Formula	Space group	Theory	Reflectance (450 nm) [%]	Reflectance (550 nm) [%]	Reflectance (633 nm) [%]	Reflectance (650 nm) [%]
1T-TaS2	P-3m1	r2SCAN+rVV10	25	42	45	44